Computed values

TaN (tantalum(III) nitride) [P-62m, #189], F interstitial, lowest-energy site, F coordinated by 4 Ta and 6 N by r2SCAN meta-GGA → minimum F-Ta distance 2.08 angstrom, minimum F-N distance 2.35 angstrom, d(F–nearest ideal Ta site) 1.94 angstrom
Ta2N (tantalum heminitride) [P-31m, #162], fluorine trapped by the tantalum vacancy, F coordination: 3 Ta + 3 N by r2SCAN meta-GGA → minimum F-Ta distance 2.09 angstrom, minimum F-N distance 2.45 angstrom, d(F–V_Ta) with the vacancy at the nearest ideal Ta site 1.25 angstrom